Calculations on Mn2Co4AlGe in P4/mmm (+3% uniaxial strain along [001], other dimensions held) with LDA yield a density of states within about 0.2 eV of the Fermi level of 0.448 states/eV per atom, a spin polarisation near the Fermi level of 89.83 % and a largest spin moment on one atom of 2.770 μB. Calculations on rhombohedral Al₄AgCoRh₂ in #166 with HSE06 yield a density of states within about 0.2 eV of the Fermi level of 0.406 states/eV per atom. With AM05, we obtain for orthorhombic Ag₂W₂NbTa₃ in #25 (at 12 GPa) a density of states within about 0.2 eV of the Fermi level of 0.799 states/eV per atom. With PBEsol, we obtain for ScPt2Zn in P4/mmm a density of states within about 0.2 eV of the Fermi level of 0.277 states/eV per atom, a shear modulus (Hill average) of 51.66 GPa, a Young's modulus (Hill average) of 140.9 GPa, an elastic constant C11 of 201.3 GPa, an elastic constant C12 of 178.9 GPa and an elastic constant C13 of 115.8 GPa. With PBEsol, we obtain for tetragonal Fe₃MnS₄ in #111 a density of states within about 0.2 eV of the Fermi level of 0.714 states/eV per atom, a spin polarisation near the Fermi level of -24.52 % and a largest spin moment on one atom of 1.145 μB. With vdW-DF2, we obtain for La2FeRhGe4 in Amm2 (remark: doubtful: the average over energy may be far from the value at the Fermi level itself, and can even change the other way) a density of states within about 0.2 eV of the Fermi level of 0.483 states/eV per atom. With HISS, we obtain for hexagonal PbY₂C in #194 a density of states within about 0.2 eV of the Fermi level of 0.307 states/eV per atom. With PBEsol, we obtain for RhCo5Ni4 in P3m1 (-1.5% biaxial strain in the (0001) plane) a density of states within about 0.2 eV of the Fermi level of 1.088 states/eV per atom, a spin polarisation near the Fermi level of -55.54 %, a largest spin moment on one atom of 1.744 μB, an energy relative to the unstrained cell of 8.236 meV/atom and a mean in-plane stress, positive in tension of -8.193 GPa. Calculations on tetragonal ScSi₂ in #141 with HSEsol yield a density of states within about 0.2 eV of the Fermi level of 0.302 states/eV per atom. With WC, we obtain for Al in Fm-3m a density of states within about 0.2 eV of the Fermi level of 0.386 states/eV per atom and a mean Fermi velocity of 14.88 10⁵ m/s. With LDA+SOC, we obtain for PdHgIn4 in P4/mmm a density of states within about 0.2 eV of the Fermi level of 0.357 states/eV per atom. Calculations on Hf2OsIn in P4/mmm with HSE12 (remark: doubtful) yield a density of states within about 0.2 eV of the Fermi level of 0.521 states/eV per atom and a mean Fermi velocity of 4.054 10⁵ m/s. Calculations on tetragonal BiGaIn₆ in #123 (+3% biaxial strain in the (100) plane) with r2SCAN yield a density of states within about 0.2 eV of the Fermi level of 0.425 states/eV per atom and a mean in-plane stress, positive in tension of 0.190 GPa. Calculations on trigonal CoPtPdTe₆ in #149 with MS-B86bl yield a density of states within about 0.2 eV of the Fermi level of 0.313 states/eV per atom. Calculations on rhombohedral InGa₂B₂Bi₅ in #160 with PBEsol yield a density of states within about 0.2 eV of the Fermi level of 0.190 states/eV per atom. Calculations on orthorhombic Sn₂Y in #63 (+2.4% biaxial strain in the (001) plane) with r2SCAN yield a density of states within about 0.2 eV of the Fermi level of 0.452 states/eV per atom, an energy relative to the unstrained cell of 9.399 meV/atom and a mean in-plane stress, positive in tension of 2.249 GPa.